Simulation summary

With r²SCAN, we obtain for BaSe2S (P-42_1m) a heat of formation of -1.21 eV per atom.
Calculations on HfZr2Ge2 (P4/mbm) with r2SCAN+rVV10 yield a heat of formation of -0.89 eV per atom.